Simulation summary

crystal; symmetry; case; functional; B0 [GPa]
Sc5In2N7; C2/m; -; SevenNet-l3i5 (machine-learned potential); 187
NaLaPI; P4/mmm; on the lattice of NaLaAsI; PET-OMat-S (machine-learned potential); 34
TaNbMoP3; R3; -; SevenNet-0 (machine-learned potential); 186
CrVSb2; P-3m1; -; PET-OMat-S (machine-learned potential); 65